First-principles data

monoclinic hafnium oxide, nearest-neighbor N_{O}–F_{O} pair by HSE → (5+/3+) defect level above the top of the valence band 1.05 eV, (5+/3+) defect level below the bottom of the conduction band 4.63 eV, (3+/0) defect level above the top of the valence band 1.49 eV, (3+/0) defect level below the bottom of the conduction band 4.20 eV, (0/−) defect level above the top of the valence band 5.66 eV, (0/−) defect level below the bottom of the conduction band 0.03 eV
Bi6HfO8(PO4)2 (C2, #5), Hf_{Bi} center, Wyckoff position 4c at (0.17, 0.5, 0.68) by r²SCAN with HSE06 band edges (remark: further charges may be stable) → (+/0) defect level above the top of the valence band 3.76 eV, (+/0) defect level below the bottom of the conduction band 0.35 eV
Y2MgSe4 spinel, Y_{i} center by r²SCAN+rVV10 with HSE06 band edges (remark: further charges may be stable) → (3+/2+) defect level above the top of the valence band 1.60 eV, (3+/2+) defect level below the bottom of the conduction band 0.57 eV, (2+/+) defect level above the top of the valence band 2.07 eV, (2+/+) defect level below the bottom of the conduction band 0.10 eV, (+/0) defect level above the top of the valence band 2.13 eV, (+/0) defect level below the bottom of the conduction band 0.04 eV
cesium thiocyanate (CsSCN) (Pnma, #62), H_{i} center by HSE → (+/0) defect level above the top of the valence band 2.81 eV, (+/0) defect level below the bottom of the conduction band 2.64 eV, (0/−) defect level above the top of the valence band 2.89 eV, (0/−) defect level below the bottom of the conduction band 2.56 eV
Zr3SiO8 (I-42m, #121), Si_{i} center by HSE (remark: further charges may be stable) → (4+/2+) defect level above the top of the valence band 4.38 eV, (4+/2+) defect level below the bottom of the conduction band 1.28 eV, (2+/0) defect level above the top of the valence band 4.52 eV, (2+/0) defect level below the bottom of the conduction band 1.14 eV
alpha-KHF2 (I4/mcm), interstitial Cu by HSE → (2+/+) defect level above the top of the valence band 3.59 eV, (2+/+) defect level below the bottom of the conduction band 5.81 eV, (+/0) defect level above the top of the valence band 7.36 eV, (+/0) defect level below the bottom of the conduction band 2.04 eV, (0/−) defect level above the top of the valence band 7.50 eV, (0/−) defect level below the bottom of the conduction band 1.90 eV
Zn2Si2SbAs3 (C2, #5), P_{Si} center by r²SCAN with HSE06 band edges → (+/0) defect level above the top of the valence band 0.98 eV, (+/0) defect level below the bottom of the conduction band 0.40 eV, (0/−) defect level above the top of the valence band 1.28 eV, (0/−) defect level below the bottom of the conduction band 0.10 eV
Zr3O3N2 (Cm, #8), V_{Zr} center, at (0, 0, 0), Wyckoff 2a by HSE → (2+/+) defect level above the top of the valence band 0.91 eV, (2+/+) defect level below the bottom of the conduction band 2.97 eV